According to r²SCAN, Ni_Ga at the perfect basal screw dislocation in hexagonal GaN (No. 186) (Burgers vector 1/3⟨11-20⟩, line along ⟨11-20⟩, core structure: shuffle set, in the middle of a six-membered ring, one defect per 12.7 Å of line) has a distance from Ni to its nearest atom (at the core, charge -1) of 2.00 Å, a Löwdin charge of Ni (at the core, charge -1) of 1.21 e, a Hirshfeld moment of Ni (at the core, charge -1) of 1.55 μB, a distance of its best site from the core's centre (charge -1) of 1.3 Å and an excess Voronoi volume of its best site in the clean core (charge -1) of 2.1 %. At the r2SCAN+rVV10 level, a Se vacancy with added NH near the interface of amorphous HfO2 on monolayer WSe2 (1.6 Å into the monolayer WSe2 from interface 1) (remark: one site in one model; shallow levels aren't counted; the passivant doesn't stay bonded at the defect) shows a stable charge with the Fermi level at the VBM of monolayer WSe2 of 0.00 e and a stable charge with the Fermi level at the CBM of monolayer WSe2 of -2 e. According to rev-vdW-DF2//r2SCAN+rVV10, the reaction SiHCl2* → SiCl2* + H* (decomposition of an adsorbed fragment; the group's H moves to a surface Si atom that is three or more bonds from its site, and its Si atom bonds to a surface Si atom that is two bonds from its site) at the two atoms of one dimer (Si-SiHCl2 and Si-H) on clean Si(001)-(2×1) apart from the reaction site (2.36 nm² cell) (remark: not checked against measurements; the reference surface relaxed to a lower form) has a reaction energy of -0.77 eV. At the r²SCAN level, an O atom (bonded to 3 In and 1 Zn; 3.30 Å from the defect) at interstitial H (charge +1; as a hydroxyl; nearest metals Zn at 2.5 Å, In at 2.8 Å, In at 2.9 Å, In at 3.0 Å and In at 3.0 Å) in amorphous In-Ga-Zn-O (In:Ga:Zn = 10:1:1) (remark: such values missed their lab check; a learned potential made the glass; the structure isn't a minimum in HSE06; includes a lasting rearrangement of the glass) shows a quadrupole coupling C_Q of ¹⁷O of 1.91 MHz and a field-gradient asymmetry η of 0.29. At the DD-r2SCAN level, the V_O–C_O center in beta-Ga2O3 (No. 12) (on the O site with 3 Ga neighbours at a mean 1.91 Å and the O site with 4 Ga neighbours at a mean 2.01 Å, net spin 0 μB at charge +2 and 1 μB at charge +1, in a metastable form at charge +2) (remark: one charge is never the lowest (negative U); such values missed their lab check) shows a vertical emission energy if radiative (electron capture at charge +2) of 2.16 eV and a vertical photoionization energy (electron release from charge +1) of 4.14 eV. At the PBEsol on HSE06 geometries level, the Ta_Hf–Ga_Hf center in ordered Hf0.5Zr0.5O2 (No. 7) (polar orthorhombic phase, Hf and Zr in alternate (001) planes, charge +1, spin 1/2, about C1 symmetry, nucleus: Zr with 7 O at 2.01 to 2.35 Å, 2.35 Å from the atom with the most spin) (remark: a lower, rearranged state exists; the isotropic part lacks core polarization) shows an axial ⁹¹Zr hyperfine coupling b (A∥ = a + 2b) of -0.61 MHz. According to LDA, strontium-doped Hf0.5Zr0.5O2 in the polar Pca2_1 phase, Sr on 6.25% of cation sites with compensating V_O on 3.12% of O sites ((001) film at +2% biaxial strain, one quasi-random Hf15Zr15Sr2O62 cell, single domain, axis 1 the long one and 3 along the polarization as counted from fluorite) (remark: not checked against measurements) has a piezoelectric constant e33 of -2.00 C/m², a piezoelectric constant e31 of -1.78 C/m², a piezoelectric constant e32 of -1.85 C/m², a piezoelectric constant e15 of -0.42 C/m² and a piezoelectric constant e24 of 0.45 C/m². At the r2SCAN+rVV10 level, H-terminated diamond(100)-(2×1), one H per dimer atom, after adsorption of 2.0 HCl per nm² (1.01 nm² cell) (remark: a rebuilt layer, which a real surface needn't reach; this method missed its lab check on level shifts) shows a highest occupied level of the slab's upper half (relative to vacuum) of -5.12 eV and a lowest unoccupied level of the slab's upper half (relative to vacuum) of -1.04 eV. According to r2SCAN+rVV10 on rescaled rev-vdW-DF2 geometries, the Mg_Si defect in the topmost plane of the Si-terminated (021) surface of ZrSi2 (axes c < a < b) (remark: the same calculation in rev-vdW-DF2 missed its lab check on pure metals; metastable, as the impurity lies lower away from the site) has a substitution energy (Mg taken from solid Mg, Si returned to solid Si) of 0.52 eV and a segregation energy (from the like site 5.6 Å deep, negative if this site is favored) of -0.94 eV. At the HSE06-D3(BJ)//r2SCAN+rVV10 level, the etch step CF3I(g) → CF3 (on 1 O) + I (on 1 Ge) (CF3I breaking its C-I bond) on pristine rutile GeO2(110) (1.07 nm² cell) (remark: not checked against measurements; sensitive to the slab's thickness) shows an activation barrier (from the adsorbed state) of 1.92 eV, a transition-state energy (relative to the separated reactants) of 1.16 eV, a reverse barrier of 3.08 eV and an overall barrier (largest rise from any state to a later one) of 1.92 eV. According to r²SCAN, Ag on P's site in MoP (P-6m2) (rich limits set by the pure elements or spontaneous vacancies, ignoring other compounds) (remark: not checked against measurements) has a solution energy (Mo-rich, Ag from bulk Ag) of 2.75 eV and a solution energy (P-rich, Ag from bulk Ag) of 4.16 eV. According to GGA-PBEsol, N diffusion along the coincidence interface of Ru(0001) with Ta-terminated WC-type TaN(0001) (matched at 16:13 surface cells, rotated by 13.9°, TaN strained by 2.2% and 2.2%) (remark: the same calculation in r2SCAN missed its lab check; an idealized interface) has an activation energy including any defect formation (along [2-1-10]) of 2.56 eV, an activation energy including any defect formation (along [01-10]) of 2.56 eV, an activation energy in the easiest direction minus the bulk's of 1.49 eV and an activation energy in the easiest direction minus the bulk's, plus the segregation energy of -1.54 eV. According to PBEsol on rescaled r2SCAN geometries, the Mn–Mn solute pair (both atoms on Al lattice sites) in cubic AlRu (No. 221) (CsCl type structure, 108-site supercell, 4.23 Å apart, on lattice sites 4.22 Å apart, sharing 2 host neighbours, antiparallel moments) (remark: not checked against measurements; the lone Mn would take another site where the host is poor in Ru) has a binding energy (positive if they attract) of 0.006 eV. According to optB88-vdW//rev-vdW-DF2, H2O adsorbed on Ir(111) already carrying 2.9 PF3 adsorbates per square nanometre (1.03 nm² cell) (remark: the same calculation in rev-vdW-DF2 missed its lab check on clean surfaces) has an adsorption energy (negative if bound) of -0.57 eV and a change in adsorption energy from the clean surface (positive if weaker) of -0.04 eV. According to TASK on r2SCAN+rVV10 geometries, hexagonal 2H-WS2 (P63/mmc) with S sites 1% occupied by Te (3.7×10²⁰ dopants/cm³) (bulk layered crystal, periodic array of neutral dopants, at the undoped r2SCAN+rVV10 lattice, no spin-orbit coupling) (remark: not checked against measurements) has a shift of the valence band edge on doping (aligned at the host's cores) of 0.003 eV, a spectral weight kept by the valence band edge of 100 %, a share of the valence band edge on Te of 0.3 %, a shift of the conduction band edge on doping (aligned at the host's cores) of -0.016 eV, a spectral weight kept by the conduction band edge of 98 % and a share of the conduction band edge on Te of 0.8 %. According to r²SCAN, an O atom (bonded to 2 In and 2 Zn; to 2 In and 1 Zn without the defect; 3.83 Å from the defect) at interstitial H (charge +1; as a hydroxyl; nearest metals Zn at 2.3 Å, Zn at 2.4 Å, Zn at 2.5 Å, Zn at 2.8 Å and In at 3.3 Å) in indium zinc oxide (amorphous, 1 In per 3 Zn) (remark: not checked against measurements; a learned potential made the glass; includes a lasting rearrangement of the glass; without the cell's charged background, about 0.2 eV higher per unit of positive charge; with the core hole its sign may differ) has an initial-state O 1s binding-energy shift (relative to its element's mean in the defect-free film) of -0.01 eV and an initial-state O 1s binding-energy shift (relative to the same atom without the defect) of 0.46 eV. At the HSE06 on r2SCAN geometries level, an O atom (bonded to 1 In and 3 Zn; 3.67 Å from the defect) at interstitial H (charge +1; as a hydroxyl; nearest metals Zn at 2.4 Å, Zn at 2.5 Å, Zn at 2.5 Å, In at 2.6 Å and Zn at 2.6 Å) in indium zinc oxide (amorphous, 1 In per 2 Zn) (remark: such values missed their lab check; a learned potential made the glass) shows a quadrupole coupling C_Q of ¹⁷O of -2.22 MHz. According to r2SCAN with HSE06 band edges, a Co_C center in orthorhombic CN4Si2 (No. 41) (remark: such peaks were too low in GaN; this method missed its lab check on levels) has an emission peak if radiative (hole capture at charge -1) of 2.06 eV. At the r²SCAN level, an O atom (bonded to 2 In and 1 Ga; 3.34 Å from the defect) at interstitial H (charge -1; as H on metal; nearest metals Zn at 1.7 Å, Ga at 1.7 Å, Zn at 2.6 Å, Ga at 3.2 Å and In at 3.3 Å) in amorphous In-Ga-Zn oxide (In:Ga:Zn = 1:1:2) (remark: such values missed their lab check; a learned potential made the glass; usually not the lowest form at this charge; includes a lasting rearrangement of the glass) shows a quadrupole coupling C_Q of ¹⁷O of 4.77 MHz and a field-gradient asymmetry η of 0.61. At the harmonic transition-state theory on r2SCAN+rVV10//rev-vdW-DF2 level, cleavage of SiH2I2* into SiHI2* and H* on CsCl-structured RuSi(110) with Ru/Si termination and 7.2 preadsorbed Cl per nm² (0.97 nm² cell) (remark: the same calculation in rev-vdW-DF2 missed its lab check on clean surfaces' barriers; the surface itself rearranges; the layer rearranges into a higher form than its reference, and a lower one may exist; any barrier to entering the layer is left out) shows a log10 of the reaction probability per collision from the gas (300 °C, if the layer doesn't block it) of -6.1. According to r²SCAN, an In atom (bonded to 5 O; 3.17 Å from the defect) at an O vacancy holding two H (charge 0; as two H on metals; the missing O was bonded to 1 In, 1 Ga and 2 Zn; nearest metals Ga at 1.6 Å, Zn at 1.9 Å, In at 2.5 Å, Zn at 2.7 Å and Zn at 3.4 Å) in amorphous In-Ga-Zn-O (In:Ga:Zn = 4:2:3) (remark: such values missed their lab check, which had only other elements; a learned potential made the glass; the sign means little, as η is near 1) has a quadrupole coupling C_Q of ¹¹⁵In of -151 MHz and a field-gradient asymmetry η of 0.99. According to GGA-PBEsol, the band of the antisymmetric Ru-C stretch of C bonded to O and Ru (one mode per cell) at the reacting site after the step O-Ru(C5H5)(CO)2* + H2O → O-Ru(OH)(CO)2* + CpH (earlier: RuCpEt(CO)2 binds at O-H and loses Et as C2H6) on Q³ α-cristobalite SiO2(101) surface (4.9 SiOH nm⁻²) (1.6 nm² cell) (remark: not checked against measurements; the product may have lower forms; less sure, as it couples to atoms that were held) has an infrared intensity (per cell, field normal to the surface) of 0.0 km/mol. At the HSE06 ΔSCF on r2SCAN geometries level, an In atom (neighbours O at 2.10, 2.16, 2.16, 2.45 and 2.47 Å; H at 1.83 Å; nearest metal Zn at 3.03 Å; 1.83 Å from the defect) at an O vacancy holding two H (charge 0; as two H on metals; the missing O was bonded to 4 In; nearest metals In at 2.2 Å, In at 2.3 Å, In at 2.4 Å, In at 2.8 Å and Zn at 3.0 Å) in amorphous In-Ga-Zn-O (In:Ga:Zn = 2:1:3) (remark: not checked against measurements; a learned potential made the glass) shows a core-level In 3d binding-energy shift (relative to its element's mean in the defect-free film) of -0.13 eV. According to rev-vdW-DF2, Co(CO)4* on Al/Co-terminated CoAl(110) precovered with 4.4 H*/nm² (0.91 nm² cell) (remark: it may split as it lands) has a net Bader charge on the adsorbate of -1.05 e, a work function change on adsorption of 0.75 eV and a highest harmonic wavenumber of the adsorbate of 2018 cm-1.